Task: estimate the PBEsol on rescaled r²SCAN geometries result for interstitial B in Zr (P63/mmc) (under 1 bar each of B2H6 and H2, if no compound forms) (remark: the same calculation in r2SCAN missed its lab check on heats of solution; beyond the dilute limit, so only a formal value).
Answer: log10 of the solubility in B atoms per host atom (100 °C) 13.2, log10 of the solubility in B atoms per host atom (400 °C) 9.6 and log10 of the solubility in B atoms per host atom (800 °C) 8.1

Task: estimate the r²SCAN+rVV10 on rescaled r²SCAN geometries result for B bound to a monovacancy in V (Im-3m, #229) (equilibrated vacancies, P_B2H6 = P_H2 = 1 bar, provided no compound phase forms) (remark: not checked against measurements; run without spin, though r2SCAN would give the crystal moments; beyond the dilute limit, so only a formal value).
Answer: log10 of the solubility in B atoms per host atom (100 °C) 4.5, log10 of the solubility in B atoms per host atom (400 °C) 5.2 and log10 of the solubility in B atoms per host atom (800 °C) 5.7

Task: estimate the PBEsol on rescaled r²SCAN geometries result for the B interstitial (B_i) in ZrSi2 (Cmcm, #63) (B pushes one Si aside and takes its lattice position, B2H6/H2 atmosphere at 1 bar of each gas, barring compound formation) (remark: not checked against measurements).
Answer: log10 of the solubility in B atoms per host atom (100 °C) -25.1, log10 of the solubility in B atoms per host atom (400 °C) -11.7 and log10 of the solubility in B atoms per host atom (800 °C) -5.4